Simulation summary

PET-OMat-S (machine-learned potential) gives Cs2NaFeH6 (space group P-3m1) a shear modulus (Hill average) of 9.08 GPa, a Young's modulus (Hill average) of 22.33 GPa, an elastic constant C11 of 26.49 GPa, an elastic constant C12 of 9.18 GPa, an elastic constant C13 of 0.51 GPa and an elastic constant C33 of 52.41 GPa.
LDA (VWN) gives Sc2IrPt3 (space group R-3m) a density of states within about 0.4 eV of the Fermi level of 0.892 states/eV per atom.
DFT (PBEsol) predicts that a neutral iron-on-europium antisite in EuFe2P2 (space group I4/mmm) (25-atom cell, from the pure elements) has a defect formation energy of 4.3 eV.
hybrid DFT (HSE06) predicts that Sc4SnGeN (space group Cmcm) has a density of states within about 0.4 eV of the Fermi level of 0.579 states/eV per atom.
DFT (r2SCAN) predicts that the (110) surface of Y4ZnAl3 (space group P4/mmm) (7.5 Å film) has a mean distance to the nearest neighbour of 3.081 Å, a distance between the film's outermost nuclei of 5.223 Å and a shortest distance between two atoms of 2.996 Å.
HSEsol gives the (11-20) surface of Ti3AgTe6 (space group R-3) (6.6 Å film) a work function of 4.8 eV.
PET-MAD-S 1.6 (machine-learned potential) predicts that RbTlIn2Cl4 (space group P2/m) has a bulk modulus of 19 GPa.
DFT (PBEsol) gives CrFe5Ni6 (space group C2/m) (remark: doubtful) a longitudinal speed of sound in a polycrystal of 6.335 km/s, a transverse speed of sound in a polycrystal of 3.502 km/s and an elastic Debye temperature of 526.5 K.
hybrid DFT (HSE06) gives silicon replacing gallium (next to 1 In, 1 S and 2 Se) in a sheet of InGa3Se3S (1 in 12) (remark: doubtful) a work function of 3.8 eV.
DFT (r2SCAN) gives the (11-20) surface of HfTaVC2 (space group R3m) (7.8 Å film) a density of states within about 0.2 eV of the Fermi level of 0.509 states/eV per atom.
r²SCAN+rVV10 gives the (10-11) surface of MgNi6Ge6 (space group P6/mmm) (7.6 Å film) a work function of 4.8 eV.
DFT (PBEsol) predicts that cadmium replacing magnesium in Mg2Pt9Sb (space group P4/mmm) (1 in 8) has a density of states within about 0.4 eV of the Fermi level of 0.610 states/eV per atom.
vdW-DF-cx gives the (1 0 0) surface of MoAl (space group P4/nmm) (8.0 Å film) a work function of 4.2 eV.
r²SCAN+D3(BJ)-ATM predicts that ZrTi3Zn8 (space group P3m1) has a density of states within about 0.4 eV of the Fermi level of 0.435 states/eV per atom, a spin polarisation near the Fermi level of -7.37 % and a largest spin moment on one atom of 1.420 μB.
hybrid DFT (HSE06) gives manganese replacing titanium (site 1 of 3) in Ti5Si (space group Cmmm) (1 in 30) a density of states within about 0.4 eV of the Fermi level of 0.809 states/eV per atom.
r²SCAN+D3(BJ) predicts that arsenic replacing sulfur (site 2 of 3) in In6TeS3Se2 (space group P3m1) (1 in 9) has a substitution energy of 1.7 eV.
HSEsol predicts that the (110) surface of Y3ScAl4 (space group P4/mmm) (7.4 Å film) has a computed band gap of 0.0 eV.
DFT (r2SCAN) gives the (1 1 0) surface of SrGeN2 (space group I-42d) (6.0 Å film) a surface energy of 1.1 J/m².
hybrid DFT (HSE06) gives a neutral Ir-on-W antisite (site 2 of 2) in WIrRh2 (space group Amm2) (32-atom cell, from the pure elements) (remark: doubtful: it includes the strain energy of another functional's geometry) a defect formation energy of 2.1 eV.
hybrid DFT (HSE06) gives CdZnSi2As4 (space group I-4) a volume of 23 Å³ per atom.
HSEsol gives Hg2ZnS3 (space group Cmc21) a computed smallest direct gap of 1.139 eV and a hole mass (harmonic mean over directions) of 0.266 m_e.
DFT (PBEsol) predicts that Ti11PbAu4 (space group Cc) (middle pair) has a density of states within about 0.4 eV of the Fermi level of 1.123 states/eV per atom.
HISS gives the (11-20) surface of SrPtTeO6 (space group P312) (10.5 Å film) a computed band gap of 3.1 eV.
SOGGA predicts that a (10-10)-oriented film of La3Pt2NiSn3 (about 13 Å thick (on the ordered crystal's own axes), with Lu for the outermost La) has a density of states within about 0.2 eV of the Fermi level of 0.542 states/eV per atom.
hybrid DFT (HSE06) gives the (10-10) surface of LaRhSn (space group P-62m) (6.4 Å film) a work function of 2.5 eV.
DFT (r2SCAN) gives the (1 0 0) surface of Cs2IrCl4Br2 (space group I4/mmm) (14.8 Å film) a surface energy of 0.1 J/m².
PET-OMat-S (machine-learned potential) predicts that a neutral Pd vacancy (next to 3 Au, 2 Fe and 7 Pd) in FePd3Au (space group C2/c) (30-atom cell, from the pure elements) has a defect formation energy of 1.3 eV.
PET-OMat-S (machine-learned potential) gives CuCrSnSe4 (space group Imma) an energy of formation of -0.4 eV per atom.
DFT (r2SCAN) predicts that a neutral zirconium-on-magnesium antisite in Mg4Zr5 (space group I4/mmm) (27-atom cell, Zr-rich) has a defect formation energy of 0.1 eV.
DFT (LDA) gives the (1 0 0) surface of KBiO2 (space group C2/c) (9.6 Å film) a surface energy of 0.7 J/m².
hybrid DFT (HSE06) gives the (11-20) surface of Zr3Ta2AlC2 (space group P3m1) (4.7 Å film) a computed band gap of 0.0 eV.
BEEF-vdW predicts that tantalum replacing copper in stannite-type Cu2HgSnSe4 (1 in 8) has a computed gap between filled and empty levels of 0.000 eV.